Calculated properties

the elementary step SiH(CH3)2* + * → SiHCH3* + CH3* on W(110) was studied in rev-vdW-DF2 (remark: not checked against measurements), where its reaction energy relative to isolated adsorbed species, without coadsorbate interactions equals -0.75 eV. Within RPBE//rev-vdW-DF2, CHOH_ad → HCO_ad + H_ad on the (010) facet of ScSi terminated by both Sc and Si (axis lengths c < a < b) (remark: not checked against measurements; the program warned about an electronic state) is found to have a reaction energy relative to isolated adsorbed species, without coadsorbate interactions of -1.25 eV.